First-principles data

With r2SCAN, we obtain for orthorhombic ScFe$_{2}$Si$_{2}$ (space group #57) a density of 5.37 g/cm3, a formation energy with respect to competing phases of -45 meV per atom and an E$_{coh}$ per atom of 5.11 eV per atom. Calculations on rock-salt TiC (space group Fm-3m) with r2SCAN+rVV10 yield a density of 4.93 g/cm3, an E$_{coh}$ per atom of 7.33 eV per atom and a DOS(E$_{F}$) of 0.124 per eV per atom. Measurements on it find a density of 4.93 g/cm³ (cubic, 293 K) and a cohesive energy of 7.07 eV per atom (NaCl-type). Calculations on orthorhombic CuAlTeS (space group #24) with r2SCAN+rVV10 yield a density of 4.65 g/cm3, a formation energy with respect to competing phases of 71 meV per atom and an E$_{coh}$ per atom of 3.97 eV per atom. With r2SCAN+rVV10, we obtain for tetragonal YAgIn$_{2}$ (space group #139) a density of 7.83 g/cm3, a formation energy with respect to competing phases of 4 meV per atom, an E$_{coh}$ per atom of 3.68 eV per atom and a DOS(E$_{F}$) of 0.30 per eV per atom. With r2SCAN, we obtain for half-Heusler HfIrSb a density of 13.09 g/cm3, a formation energy with respect to competing phases of -280 meV per atom and an E$_{coh}$ per atom of 6.39 eV per atom. With r2SCAN+rVV10, we obtain for tetragonal AgZn$_{2}$InS$_{4}$ (space group #82) a density of 4.63 g/cm3, a formation energy with respect to competing phases of 11 meV per atom and an E$_{coh}$ per atom of 3.44 eV per atom. Calculations on AgGe2Te3 (space group P-3m1) with r2SCAN+rVV10 yield a density of 6.97 g/cm3, a formation energy with respect to competing phases of 21 meV per atom, an E$_{coh}$ per atom of 3.16 eV per atom and a DOS(E$_{F}$) of 0.36 per eV per atom. With r2SCAN, we obtain for rhombohedral YInO$_{3}$ (yttrium indium oxide) (space group #148) a density of 6.13 g/cm3, a formation energy with respect to competing phases of 53 meV per atom and an E$_{coh}$ per atom of 5.82 eV per atom. Calculations on orthorhombic Tl$_{3}$VO$_{4}$ (thallium(I) orthovanadate) (space group #44) with r2SCAN+rVV10 yield a density of 8.01 g/cm3, a formation energy with respect to competing phases of -32 meV per atom and an E$_{coh}$ per atom of 4.61 eV per atom. With r2SCAN, we obtain for TiTaN (space group P2/m) a density of 10.59 g/cm3, a formation energy with respect to competing phases of 48 meV per atom, an E$_{coh}$ per atom of 7.07 eV per atom and a DOS(E$_{F}$) of 0.30 per eV per atom. With r2SCAN, we obtain for YZrSb (space group I4/mmm) a density of 6.57 g/cm3, a formation energy with respect to competing phases of 15 meV per atom, an E$_{coh}$ per atom of 5.06 eV per atom and a DOS(E$_{F}$) of 0.92 per eV per atom. Calculations on cubic Pb2ScTaO6 (space group Fm-3m) with r2SCAN yield a density of 9.09 g/cm3 and an E$_{coh}$ per atom of 6.04 eV per atom.